formula; symmetry; case; method; mean density of states in a window of roughly ±0.4 eV centred on EF [states/eV per atom]
InRh3Mg3; R-3m; cobalt replacing rhodium (Co_Rh), x_Co = 16.7%; DFT (PBEsol); 0.485